We ran LAK on r²SCAN geometries on a Ga atom (bonded to 4 O; 2.47 Å from the defect) at interstitial H (charge +1; as a hydroxyl; nearest metals Ga at 2.5 Å, Ga at 2.7 Å, In at 2.8 Å, Ga at 3.3 Å and Ga at 3.9 Å) in reduced-density amorphous InGaZnO4 (ρ = 4.75 g cm⁻³) (remark: such values missed their lab check; a learned potential made the glass; includes a lasting rearrangement of the glass) and found that its gallium-71 quadrupolar coupling C_Q is 19.8 MHz.